First-principles data

[r²SCAN] Sr3Hf2ZrAs6 in C2/m, No. 12: volume-specific absorption cross-section σ_abs/V of a small sphere in H₂O (400–700 nm) = 16 μm²/μm³, volume-specific absorption cross-section σ_abs/V of a small sphere in H₂O (700–1350 nm) = 4.0 μm²/μm³
[r²SCAN] WNi2Cu in P4/mmm, No. 123: volume-specific absorption cross-section σ_abs/V of a small sphere in H₂O (400–700 nm) = 12 μm²/μm³, volume-specific absorption cross-section σ_abs/V of a small sphere in H₂O (700–1350 nm) = 3.6 μm²/μm³
[r²SCAN] LaNb6Sn6 in P6/mmm, No. 191: volume-specific absorption cross-section σ_abs/V of a small sphere in H₂O (400–700 nm) = 13 μm²/μm³, volume-specific absorption cross-section σ_abs/V of a small sphere in H₂O (700–1350 nm) = 4.8 μm²/μm³
[r²SCAN] La2RhCu3 in Pmm2, No. 25: volume-specific absorption cross-section σ_abs/V of a small sphere in H₂O (400–700 nm) = 17 μm²/μm³, volume-specific absorption cross-section σ_abs/V of a small sphere in H₂O (700–1350 nm) = 5.6 μm²/μm³